Calculated properties

wurtzite gallium nitride in P6<sub>3</sub>mc, indium-vacancy pair (InGa–VN), net spin 1 μB at charge +2 and 0 μB at charge +1
functional: HISS
remark: such values missed their lab check
vertical emission energy for radiative capture of an electron by the defect in charge state +2: 2.65 eV
vertical valence-band-to-defect transition energy, initial charge +2: 1.41 eV

SiH4 adsorbed on zinc-blende ZnS(110), with one H2S for each top Zn, a third of them split into SH and H, coverage 0.82 per nm², intact
functional: r²SCAN+rVV10
remark: the surface is metastable, as it has a lower form
nearest nonbonded approach of adsorbate Si to surface S: 3.60 Å
largest-magnitude change in Si-H bond length on adsorption (signed): 0.004 Å

intermediate in the gas-phase exchange of ligands between IrF<sub>6</sub> and SiH<sub>2</sub>I<sub>2</sub> to give IrF<sub>5</sub>I and SiH<sub>2</sub>FI, quartet, whose only reacting bonds are the old Ir-F and the new Si-F
functional: ωB97M-V//ωB97X-D3(BJ)
remark: not checked against measurements; strong spin-orbit coupling is left out
enthalpy relative to the separated reactants at 298 K: -113.7 kJ mol⁻¹

intralayer interstitial S_i in unsupported monolayer TiS<sub>3</sub>
functional: r²SCAN+rVV10
favored charge state with the Fermi energy at the gap centre: 0.00 e

CpH adsorbed on Si-terminated PtSi(011) (axes b < a < c)
functional: detailed balance with unit sticking on r²SCAN+rVV10//rev-vdW-DF2
remark: the same calculation in rev-vdW-DF2 missed its lab check on binding energies
log10 k<sub>des</sub> (s⁻¹) at 200 °C: -8.4
log10 k<sub>des</sub> (s⁻¹) at 300 °C: -3.8
log10 k<sub>des</sub> (s⁻¹) at 400 °C: -0.5

argon–ruthenium neutral-atom pair in isolation, lowest electronic state found, relative to the separate atoms
functional: scalar-relativistic ωB97M-V
remark: not checked against measurements
E<sub>int</sub> at R = 2 Å: 1.755 eV
E<sub>int</sub> at R = 2.2 Å: 0.891 eV
E<sub>int</sub> at R = 2.4 Å: 0.549 eV
E<sub>int</sub> at R = 2.6 Å: 0.259 eV
E<sub>int</sub> at R = 2.8 Å: 0.122 eV
E<sub>int</sub> at R = 3 Å: 0.055 eV

gaseous TeOBr2⁺, doublet, cation of: dibromooxotellurium
functional: ωB97X-D3(BJ)
Te–O distance: 1.896 Å
r(Te-Br) (center to ligand): 2.392 Å
Br–Te–Br valence angle: 100 degrees
bond angle ∠(Br–Te–O): 99 degrees

monoclinic ZrO2(010) between TiN(001) electrodes with 5.5 more O per nm², Al on Zr's site (3.4 Å into the monoclinic ZrO2(010) from the electrode's outer plane; nearest its centre are Al at 0.0 Å, O at 1.7 Å and O at 1.8 Å) in a stack
functional: PBEsol on r²SCAN geometries
remark: atoms' shifts narrowly missed their lab check; one small model of the interface; includes a wider rearrangement of the stack; atoms move off their sites
initial-state Ti 2p XPS shift produced by the defect at a single atomic site 3.1 Å from its center: -0.15 eV
initial-state Zr 3d XPS shift produced by the defect at a single atomic site 3.1 Å from its center: 0.18 eV
initial-state O 1s XPS shift produced by the defect at a single atomic site 3.2 Å from its center: 0.18 eV
initial-state Zr 3d XPS shift produced by the defect at a single atomic site 3.3 Å from its center: -0.10 eV
defect-induced ΔE<sub>B</sub>(O 1s) (initial state, one atom 3.3 Å from the defect center, lower of 2 distinct values there): -0.12 eV
defect-induced O 1s XPS binding energy shift in the initial-state approximation for the one atom of the higher-valued of 2 types located 3.3 Å from the center of the defect: 0.02 eV